Calculated properties

compound  symmetry  system  functional  remark  σn(T = 300 K) for direct multiphonon capture of an electron at a defect of charge +1 [cm²]
monoclinic HfO2  P21/c  Os on Hf's site, net spin 3 μB at charge +1 and 2 μB at charge 0  r2SCAN + one-dimensional multiphonon theory with HSE06 coupling  from an extrapolated curve; other routes probably dominate; such values missed their lab check badly, and real capture can be far faster  2e-22